Simulation summary

Crystal & Case & Method & Remark & Activated-complex energy relative to an isolated uncharged dangling bond, H$_{2}$ in vacuum and a hole at the Si$_{0.75}$Ge$_{0.25}$ valence-band top [eV] & Relative energy of the final state (zero = isolated neutral dangling bond + H$_{2}$ gas + hole at E$_{V}$ of Si$_{0.75}$Ge$_{0.25}$) [eV] \\
\hline
SiO2 on Si0.75Ge0.25(001) strained to Si & Si dangling bond (backed by two Si and one Ge, a model of the Pb1 centre) near the interface, 1.0 Å into the Si0.75Ge0.25 from interface 1, total charge +1, reaction: Si-H + H on an anion → bare Si + H2 & DFT-r2SCAN & one path at one site in one model; the H2 is bound to the site; the same calculation in HSE06 missed its lab check & 0.70 & 0.60 \\